NbC (Fm-3m), Cd migration by the vacancy mechanism, on C's site, paired with a vacancy of C
functional: r²SCAN
Bader charge of Cd (in the lowest state): -0.43 e
magnetic moment of Cd (in the lowest state): 0 μB
relaxation volume (in the lowest state): 15.6 Å³
shortest Cd-Nb distance (in the lowest state): 2.53 Å
shortest Cd-C distance (in the lowest state): 3.16 Å

Ta4N5 (#87), cadmium atom occupying a nitrogen lattice site (Cd_N), most favorable crystallographically distinct site
functional: r²SCAN
Bader charge of Cd: 0.50 e
magnetic moment of Cd: 0 μB
relaxation volume: 7.9 Å³
shortest Cd-N distance: 2.31 Å
shortest Cd-Ta distance: 2.79 Å

wurtzite GaN (P63mc), Cd on Ga's site next to a vacancy of N, charge 0, atom: Cd with 3 N at 2.24 Å and 3 Ga at 2.84 to 2.87 Å, part of the defect
functional: r²SCAN
remark: the vacancy's electrons may be shared out unevenly
Bader charge of Cd (ground state): 0.61 e

zinc-blende CdTe, indium–phosphorus complex (In_Cd–P_Te), charge 0, atom: Cd with 1 P at 2.55 Å and 3 Te at 2.88 to 2.89 Å, 2.6 Å from the defect
functional: r²SCAN
Bader charge of Cd (ground state): 0.61 e
change in the Bader charge of Cd (from the perfect crystal): 0.01 e